Calculated properties

Task: estimate the DFT (PBEsol) result for tetragonal NaPb (No. 123).
Answer: Debye temperature derived from elastic moduli 159.9 K

Task: estimate the DFT (r2SCAN) result for monoclinic CdP2 (No. 14).
Answer: mean bond length between the Cd site and its 4 nearest neighbours 2.587 Å

Q: What does EAM (force field) give for orthorhombic FeCoNi (No. 44) (ε_[010] = -1%, uniaxial)?
A: The V/N is 11.2 Å³ per atom.

Q: What does MACE-MPA-0+D3(BJ) (machine-learned potential) give for PbGeO3 (R32)?
A: The lowest ω_opt(Γ) (< 0 if imaginary) is -31.65 1/cm.

Task: estimate the MACE-MPA-0+D3(BJ) (machine-learned potential) result for monoclinic Sc5InN6 (No. 12) (-0.8% biaxial strain parallel to (001)).
Answer: V/N 11.3 Å³ per atom

Task: estimate the rSCAN result for cubic Cs2HgTiF6 (No. 225) (3 GPa).
Answer: calculated minimum direct band gap 1.781 eV

Task: estimate the RPBE result for cubic Li2AgSn (No. 216) (5 GPa).
Answer: D(E) averaged from about 0.2 eV below to about 0.2 eV above E_F 0.235 states/eV per atom and Fermi velocity averaged over the Fermi surface 11.01 10⁵ m/s

Task: estimate the MACE-MPA-0 (machine-learned potential) result for double perovskite Cs2AgInF6.
Answer: V/N 19.9 Å³ per atom

Task: estimate the DFT (PBE) result for trigonal Pb2SnSe3 (No. 164) (2 GPa).
Answer: a-axis length 4.303 Å, cell parameter along the c axis 10.55 Å, theoretical density 7.560 g/cm³ and average nearest-neighbour interatomic distance 3.032 Å

Task: estimate the DFT (r2SCAN) result for In2Ga5As7 (P1).
Answer: enthalpy of formation -0.42 eV/atom

Q: What does MACE-MPA-0 (machine-learned potential) give for trigonal Al3P2As (No. 156)?
A: The bulk modulus B is 93 GPa.

Task: estimate the rVV10 result for monoclinic CoPS3 (No. 5) (remark: not the ground state).
Answer: theoretical density 3.438 g/cm³, a-axis length 5.840 Å, b-axis lattice constant 10.12 Å and cell angle beta (conventional cell) 108.0 deg